Calculated properties

r2SCAN ΔSCF on r2SCAN+rVV10 geometries predicts that a surface O atom (bonded to Si, and to Zr of the adsorbate; 0.4 Å below the adsorbate-free surface's top heavy atom) beside reacted Zr(NEtMe)4 (split into C9H24N3Zr (on O and Si) and C3H8N (on Si)) on dried amorphous SiO2, with strained, exposed Si and 1.4 free OH per nm² (coverage 0.69 per nm²) (remark: its lab check passed, but had no case like this; one small patch, and a learned potential made the glass; the surface is metastable, as it has a lower form; other products may be lower) has an O 1s core-electron binding energy (CEBE) from the adsorbate-free substrate's vacuum level on a scale anchored to one measured line of 535.34 eV, a ΔBE(O 1s) vs. the substrate peak of -2.83 eV, an initial-state contribution to the O 1s core-level shift relative to the substrate peak of -1.92 eV and a final-state (screening) contribution to the O 1s binding energy shift from the substrate line of -0.91 eV. PBE0-D3(BJ)/SMD//B3LYP-D4 gives the cleavage of the Si–C bond in Si(CH2SiH3)2F-CH2SiH3 (model cluster for SiC or SiCO) by aqueous HF2⁻ (direct reaction in 1 M etchant without forming an adduct, 3 extra explicit solvent waters) (remark: this method missed its lab check; B3LYP-D4 and ωB97M-V disagree, so the saddle may be misplaced) an activation free energy at 25 °C (largest rise from the reactants or any earlier minimum) of 164.5 kJ mol⁻¹ and a log10 of the Eyring rate constant per bond (s⁻¹) at 25 °C and 1 M etchant of -16.0.